Relaxed structures from a DFT study of these cases:
- the reaction Y(acnac)* + Hacnac(g) → Y(acnac)2* + H* (on O) (acnac = 4-iminopent-2-en-2-olate) at a top Y atom (originally bonded to 5 O) on bare bixbyite Y2O3(111)
- a top Y atom (originally bonded to 5 O) carrying 1 acnac (the surface has 1 H on its O atoms; acnac = 4-iminopent-2-en-2-olate) on bare bixbyite Y2O3(111)
- a top Y atom (originally bonded to 5 O) carrying 2 acnac (the surface has 2 H on its O atoms; acnac = 4-iminopent-2-en-2-olate) on bare bixbyite Y2O3(111)

They can include metastable forms and reference structures, such as a clean host or a free molecule. Learned potentials proposed many of the starting structures, and made any amorphous part.

A slab (C10H18N2O74Y48), relaxed in r2SCAN+rVV10 with the first 40 atoms held:
152
Lattice="14.9658 0 0 -7.4829 12.9608 0 0 0 27.5" pbc="T T F"
O -0.028 6.558 6
O -1.793 9.699 6
O 1.81 9.658 6
O 3.585 6.307 6.317
O -3.818 6.697 6.316
O 0.222 12.912 6.317
O 9.199 3.11 6.449
O 7.665 6.412 6.45
O 10.955 0.029 6.457
O 5.573 3.434 6.451
O 2.027 3.454 6.459
O 9.457 9.473 6.458
Y -0.003 8.639 6.75
Y 7.278 2.026 6.811
Y 9.565 5.29 6.811
Y 5.596 5.64 6.811
Y -1.866 5.791 6.893
Y 3.394 8.45 6.894
Y -1.538 11.675 6.894
Y 11.103 2.109 7.04
Y 3.754 2.286 7.041
Y 1.62 5.534 7.039
Y 7.582 8.562 7.041
Y -3.504 8.785 7.039
Y 1.873 11.597 7.039
Y 0.318 2.337 7.259
Y -5.621 11.512 7.259
Y 5.294 12.068 7.259
O 1.976 0.774 7.368
O 13.301 1.325 7.368
O 7.161 10.857 7.368
O 5.379 0.816 7.641
O 11.563 4.25 7.64
O 5.496 7.889 7.642
O -0.355 4.382 7.806
O 3.86 10.463 7.805
O -3.515 11.071 7.805
O -1.696 7.598 8.076
O 1.743 7.694 8.076
O -0.058 10.624 8.076
O 7.567 2.288 8.98
O 5.696 5.288 8.964
O 9.213 5.394 8.99
O 10.985 1.916 9.226
O 3.627 2.463 9.205
O 7.81 8.562 9.223
O 1.995 5.139 9.333
O 0.277 2.087 9.442
O -4.053 8.637 9.371
O -5.807 11.656 9.447
O 2.041 12.166 9.351
O 5.521 12.153 9.43
Y 5.601 1.314 9.835
Y 13.124 1.398 9.842
Y 11.016 4.174 9.839
Y 5.808 7.432 9.811
Y 7.181 10.66 9.809
Y 2.146 0.899 9.861
Y 0.004 4.326 10.004
Y 7.47 4.315 10.02
Y -3.747 10.784 10.008
Y 3.733 10.838 9.999
Y 9.088 1.187 10.225
Y 3.939 4.481 10.174
Y 1.829 7.257 10.207
Y 9.386 7.276 10.236
Y -2.101 7.728 10.204
Y 0.292 10.954 10.206
O -0.276 6.493 10.646
O 2.022 9.503 10.566
O -1.706 9.928 10.557
O 12.95 3.476 10.676
O 5.439 9.461 10.667
O -3.436 12.932 10.711
O 7.176 0.066 10.875
O 11.348 6.174 10.878
O 3.938 6.718 10.854
O 5.75 3.239 10.995
O 7.36 6.348 11.081
O 9.276 3.44 11.155
O 13.201 0.841 12
O 1.728 1.086 12.003
O 7.517 10.962 11.964
O 0.332 4.179 12.174
O -3.989 10.481 12.226
O 3.425 4.305 12.272
O 3.717 11.16 12.264
O 9.532 0.759 12.359
O 9.471 7.704 12.413
O 1.636 7.459 12.529
O 0.268 10.675 12.522
O -1.899 7.86 12.719
Y -1.853 10.081 12.732
Y 2.182 9.58 12.755
Y -1.605 3.103 12.948
Y -0.155 6.197 12.887
Y 5.57 9.917 12.873
Y -3.942 12.852 13.014
Y 3.628 6.413 13.101
Y -3.598 6.536 13.094
Y 9.034 9.908 13.126
Y 0.119 0.074 13.152
Y 11.496 0.209 13.218
Y 5.356 3.339 13.151
Y 7.518 6.717 13.222
Y 0.012 12.948 13.194
Y 9.338 2.809 13.275
Y 1.873 3.018 13.307
O 7.227 2.201 13.425
O -2.01 5.175 13.588
O 5.698 5.524 13.625
O 4.012 8.563 13.561
O -1.953 12.092 13.612
O 11.419 2.36 13.656
O 3.801 1.956 13.782
O 7.203 8.732 13.75
O -5.686 11.881 14.029
O 0 2.055 14.05
O 9.397 5.213 14.192
O 5.761 11.877 14.217
O 1.804 5.283 14.359
N 1.298 11.57 14.918
H 0.776 10.694 14.962
N -4.287 7.905 15.074
O 9.223 1.396 15.243
H 7.544 3.709 15.241
H -3.822 8.802 15.21
H 5.818 11.776 15.17
H 1.71 5.352 15.313
C 8.829 5.443 15.362
H 3.503 9.706 15.707
C 2.344 11.514 15.71
C 9.628 7.84 15.843
C 10.229 1.019 15.915
C 8.082 4.305 15.985
C 8.816 6.664 16.005
C 3.161 12.638 16.015
H 11.131 2.947 16.101
C 2.751 10.202 16.336
H 8.161 9.264 16.426
H 1.895 9.527 16.407
H 8.799 3.624 16.451
H -5.147 9.894 16.505
C 10.997 2.049 16.703
H 7.384 4.646 16.746
C 9.196 9.015 16.678
H 4.006 12.447 16.665
H 8.137 6.719 16.846
H 11.977 1.686 17.013
H 3.175 10.338 17.33
H 10.425 2.299 17.603
H 9.22 8.761 17.74
